{"formula": "rocksalt-structured GaN with substitutional In at a cation fraction of 25%", "case": "0 GPa, Ga36In12N48 quasirandom supercell, single configuration", "xc": "PBEsol", "remark": "not checked against measurements", "lattice constant a [Å]": 4.409}